First-principles data

Within HSE06, KRbNa2Cd2Te4 [C222, No. 21] (remark: doubtful: it includes the strain energy of another functional's geometry) is found to have a formation energy referenced to the I-4m2 phases of RbNaCdTe2 and KNaCdTe2 of 0.471 meV/atom.